| Formula | Space group | Theory | Result | experiment |
|---|---|---|---|---|
| LiCoPd2 | P-6m2 | PBEsol, harmonic | lowest optical phonon at Γ (negative if imaginary) by PBEsol 70 cm⁻¹; highest phonon at Γ without the LO shift by PBEsol 409 cm⁻¹; lowest phonon among the waves that double the cell (negative if imaginary) by PBEsol 29 cm⁻¹; most imaginary phonon (negative, or 0 if there is none) by PBEsol 0 cm⁻¹; top of the phonon spectrum by PBEsol 461 cm⁻¹; mean phonon frequency by PBEsol 199 cm⁻¹ | - |
| BiFeO3 | Cc | r²SCAN | magnetic moment 0.00 μB per atom | BiFeO3 (perovskite): saturation moment per atom = 0.01 μB (in a saturating field, 5 K, weak ferromagnetism of canted antiferromagnet, epitaxial film, SQUID magnetometry) |
| Ca3LaGaSb4 | Cc | r²SCAN | volume 31.4 Å³ per atom | - |
| Gd2Mg2O5 | P21/m | r²SCAN | density 6.30 g/cm³; energy above competing phases 64 meV/atom; cohesive energy 6.18 eV/atom | - |
| Ta4Si | P4/mcc | r²SCAN | volume 17.4 Å³ per atom | - |
| CdHf2O5 | Cc | a learned potential, on a structure that the potential relaxed and DFT didn't | volume by a learned potential, on a structure that it relaxed and DFT didn't 13.00 Å³ per atom; formation energy by a learned potential, on a structure that it relaxed and DFT didn't -3.197 eV per atom; energy above rivals by a learned potential, on a structure that it relaxed and DFT didn't 61 meV per atom | - |
| Ti2Mo3Al5 | C2/m | r²SCAN | formation energy -0.33 eV per atom | - |
| CsBi5Fe6O17 | C2 | r²SCAN+rVV10 | bulk modulus 44 GPa | - |
| Nb2VMn3 | R-3m | r²SCAN | volume 14.2 Å³ per atom | - |
| LaAuRuO4 | P21/m | r²SCAN | magnetic moment 0.00 μB per atom | - |
| MoSi2O7 | P4bm | r²SCAN+rVV10 | formation energy -2.60 eV per atom | - |
| NaZnP | P63/mmc | r²SCAN | relative energy of the half-Heusler form 192 meV per atom | - |
| Tb13Cr3Ge2Te12 | P4mm | r²SCAN | density 7.94 g/cm³; energy above competing phases 140 meV/atom; states at Fermi level 0.46 per eV per atom | - |
| CuFe5N4 | P1 | r²SCAN | volume 10.7 Å³ per atom | - |
| LaCuZrN2 | Pm | r²SCAN | volume 14.1 Å³ per atom | - |
| ScGe3As5 | R3m | r²SCAN+rVV10 | formation energy -0.31 eV per atom | - |
| La2MgTe4 | Fd-3m | r²SCAN+rVV10 | magnetic moment 0.00 μB per atom | - |
| Mn3CoP3 | Pnma | r²SCAN+rVV10 | formation energy -0.56 eV per atom | - |
| Sr2Ga2TiTa2O10 | Imm2 | r²SCAN | volume 14.6 Å³ per atom | - |
| Sr2RhO5 | Pnma | r²SCAN | magnetic moment 0.00 μB per atom | - |
| Sc2SiSe5 | P-1 | r²SCAN+rVV10 | density 4.43 g/cm³; energy above competing phases 84 meV/atom; cohesive energy 4.68 eV/atom | - |
| ScSiBi4 | C2/m | r²SCAN+rVV10 | magnetic moment 0.00 μB per atom | - |
| (101) TlCd5O(OH)6F5 surface | P1 | r²SCAN+rVV10 | surface energy 0.72 J/m² | - |
| Ti4MnCo3 | Im-3m | r²SCAN | volume 13.2 Å³ per atom | - |